| Compound | Space group | Functional | Remark | net magnetization [μB per atom] |
|---|---|---|---|---|
| Na3ZnMnO5 | P21 | r²SCAN | the magnetic order is undecided | 0.0 |
| rhombohedral CuBS | R3m | GGA-PBE | - | 0.0 |
| orthorhombic CaSc4Si3 | Cmcm | GGA-PBE | - | 0.0 |
| rhombohedral MnTcBr6 | R-3 | r2SCAN+U | - | 0.2 |
| PrOs4B4 | P42/nmc | GGA-PBE | 4f moments left out | 0.0 |
| 1T-TaSe2 | - | r2SCAN+rVV10 | - | 0.0 |
| FeVSb2O8 | P2 | r2SCAN+U | the magnetic order is undecided | 0.2 |
| ZnMnO2 | I-42d | DFT-LDA | - | 0.0 |
| tetragonal Mg2Ir5SiB2 | P4/mbm | GGA-PBE | - | 0.0 |
| Be2Ti2ON2 | R-3m | r2SCAN+rVV10 | - | 0.0 |
| tetragonal Zr3Ir | I-42m | GGA-PBE | - | 0.0 |
| cubic Co5O8 | F-43m | GGA-PBE | - | 0.4 |
| monoclinic PtBrCl | P21/c | HSE06+D3 | - | 0.0 |
| cubic CsMn(CN)3 | Fm-3m | r²SCAN | - | 0.0 |
| Cr3OsB2 | Cm | r²SCAN | - | 0.3 |
| tetragonal CaSO4 | I-42m | GGA-PBE | - | 0.0 |